Calculated properties

Na3POS3 in Cmc21, (110) surface, ending in NaS over NaS and PO | DFT-r2SCAN | filled surface states above valence top: 0.36 eV | tensile surface stress averaged over directions: 0.2 N/m
scandium(III) sulfide (Sc2S3) in C2/m, Al incorporated on the Sc sublattice, 2a site (0, 0, 0), most favorable growth conditions for the defect | r²SCAN with HSE06 band edges | formation energy with Fermi level at valence band top (charge +2): 1.07 eV | formation energy with Fermi level at valence band top (charge 0): 0.38 eV
xenotime-type scandium phosphate, Sc monovacancy | r²SCAN with HSE06 band edges | unpaired electrons (charge -2): 1 | unpaired electrons (charge -3): 0.00
Sc5Hf3N8 in R-3m, neutral N monovacancy, N-rich growth conditions, 6c site at fractional coordinates (0, 0, 0.25) | DFT-r2SCAN | unrelaxed formation energy: 4.76 eV | change of net moment: 0.0 μB
AgCuGa2O4 in P-6m2, Si incorporated on the Ga sublattice | DFT-HSE06 | transition level above valence band (+1/0): 1.58 eV | transition level below conduction band (+1/0): 0.06 eV
Sc6WO12 in R-3, Cl on O's site, site 18f at 0.02 0.18 0.88 | r²SCAN with HSE06 band edges (remark: further charges may be stable) | unpaired electrons (charge +1): 0.00 | unpaired electrons (charge 0): 1
yttrium scandate (YScO3) in Ibca, (101)-oriented surface, ScO2-terminated, with O beneath, from the bulk band edges | DFT-HSE06 | ionization energy: 5.91 eV
TiNiSi-type MnCoSi, (100)-oriented surface, Mn-terminated, with Co beneath | DFT-r2SCAN | work function: 3.87 eV